DFT results

- a-SiO2 functionalized with OH at 4.1 groups/nm², surface O atom (bonded to Si, and to Si of the adsorbate; 0.4 Å below the adsorbate-free surface's top heavy atom) beside the adsorbed product of the step O-H* + SiMe2(NMe2)2 → O-SiMe(NMe2)2* + CH4, θ = 0.69 nm⁻²: PBEsol ΔSCF on r²SCAN+rVV10 geometries (remark: its lab check passed, but had no case like this; one small patch, and a learned potential made the glass; the surface is metastable, as it has a lower form; the product may have lower forms) O 1s BE (vs. E_vac of the adsorbate-free surface, one-point calibration to experiment) 537.74 eV, XPS chemical shift of O 1s from the substrate component -0.42 eV
- a-HfO2 functionalized with OH at 6.7 groups/nm², surface O atom (bonded to H and Hf, and to Al of the adsorbate; donating an H bond to O; 1.1 Å below the adsorbate-free surface's top heavy atom) beside intact adsorbed AlMe2Cl, θ = 0.84 nm⁻²: HSE06 ΔSCF on r²SCAN+rVV10 geometries (remark: its lab check passed, but had no case like this; one small patch, and a learned potential made the glass) O 1s BE (vs. E_vac of the adsorbate-free surface, one-point calibration to experiment) 536.15 eV, XPS chemical shift of O 1s from the substrate component 1.80 eV